Simulation summary

We ran DFT (r2SCAN) on Ni substituting for Ti in L12 TiPd3 (Pm-3m) (1 in 8) and found that its spin polarization near EF is -22.53 %, its total spin moment ms of the cell is 1.498 μ_B and its largest local magnetic moment (spin contribution) is 1.076 μ_B.